Calculated properties

ZrTi5N6 (P-3m1) by r2SCAN -> density of states within about 0.4 eV of the Fermi level 0.377 states/eV per atom
ordered Ge<sub>0.5</sub>Si<sub>2.5</sub>N<sub>4</sub> (I-4, tetragonal), neutral vacant nitrogen site (Va<sub>N</sub>) (next to 1 Ge and 2 Si), 28-atom supercell, referenced to the pure elements by PBEsol (remark: doubtful) -> formation energy 4.26 eV